{"compound": "HfGeVO6", "space_group": "P42nm", "method": "r²SCAN+U", "hole mass (in the ab plane) [m_e]": 11, "hole mass (along c) [m_e]": 4.3}
{"compound": "monoclinic Ag5KCl6", "space_group": "C2/m, no. 12", "method": "r2SCAN", "hole mass (at 7° from [10−1]) [m_e]": 1.0, "hole mass (at 7° from [101]) [m_e]": 2.6, "hole mass (along b) [m_e]": 3.5}
{"compound": "orthorhombic Au5Rb7O2", "space_group": "Immm, no. 71", "method": "r2SCAN", "hole mass (along a) [m_e]": 1.5, "hole mass (along b) [m_e]": 5.4}
{"compound": "rhombohedral tricalcium uranate", "space_group": "R-3, no. 148", "method": "r2SCAN", "hole mass (in the ab plane) [m_e]": 4.0, "hole mass (along c) [m_e]": 6.8}